Task: estimate the r2SCAN+rVV10 result for Al2Fr2Sb3 (No. 12).
Answer: minimum Al–Sb interatomic distance 2.71 Å and minimum Fr–Sb interatomic distance 3.74 Å

Q: What does r2SCAN meta-GGA give for AlGe2Ru3 (No. 65)?
A: The real dielectric function ε_1(633 nm) is 8.9 and the Im(ε) at 633 nm is 9.9.

Q: What does r2SCAN+rVV10 give for BaCaNi (No. 12)?
A: The density of states at the Fermi energy is 0.79 per eV per atom.

Task: estimate the r2SCAN+rVV10 result for Cl5LiMgPb (No. 15).
Answer: average Bader charge of Li 0.89 e, average Bader charge of Pb 1.40 e, average Bader charge of Mg 1.74 e and average Bader charge of Cl -0.81 e

Q: What does r2SCAN meta-GGA give for Sr2InSn4 (P21/m)?
A: The plasma frequency ω_p is 3.07 eV, the root-mean-square Fermi velocity is 5.48 ×10⁵ m/s, the electrical resistivity times electron MFP is 31.3 ×10⁻¹⁶ Ω m², the ħω_p,min is 1.99 eV, the maximum plasma frequency is 3.50 eV and the resistivity–mean free path product along the best axis is 24.9 ×10⁻¹⁶ Ω m².

Q: What does r2SCAN+rVV10 give for C5H6N2OS (P21/c)?
A: The 2p-projected electron count per N site in the occupied bands is 3.4, the mean energy of the filled nitrogen 2p states measured from the valence band edge is -6.43 eV, the 3p-projected electron count per S site in the occupied bands is 4.4 and the mean energy of the filled sulfur 3p states measured from the valence band edge is -1.39 eV.

Task: estimate the r2SCAN meta-GGA result for thiospinel Ni2CoS4 (Fd-3m).
Answer: average Bader charge of Ni 0.77 e, average Bader charge of Co 0.81 e and average Bader charge of S -0.59 e

Task: estimate the r2SCAN meta-GGA result for Pt2Al (Pmma).
Answer: orbital-resolved DOS at E_F for Pt 5d (eV⁻¹ per Pt atom) 0.19 and orbital-resolved DOS at E_F for Al 3p (eV⁻¹ per Al atom) 0.070

Task: estimate the r2SCAN meta-GGA result for Hf3Co2Au3 (P-62m).
Answer: shear elastic modulus 73.1 GPa, E 191 GPa, Poisson ratio (ν) 0.30, theoretical density 15.3 g cm⁻³, bulk modulus 160 GPa and A^U 0.05

Q: What does r2SCAN meta-GGA give for NiRh3Ti4 (No. 123)?
A: The wavelength at the reflectance minimum is 560 nm and the reflectance at the dip is 41 %.

Task: estimate the r2SCAN+rVV10 result for AuBr2Cl2K2 (No. 69).
Answer: absolute value of eQV_zz/h at the bromine nucleus 267 MHz, highest nuclear quadrupole resonance frequency of bromine 133 MHz, V_zz at the Cl nucleus 16.4 ×10²¹ V/m², Cl-site field-gradient asymmetry parameter 0.13, absolute value of eQV_zz/h at the chlorine nucleus 32.3 MHz and highest nuclear quadrupole resonance frequency of chlorine 16.2 MHz

Q: What does r2SCAN+rVV10 give for C12H9ClN4O6 (P21)?
A: The energy above hull (E_hull) is 411 meV per atom, the cohesive energy (E_coh) is 4.95 eV/atom and the theoretical density is 1.76 g cm⁻³.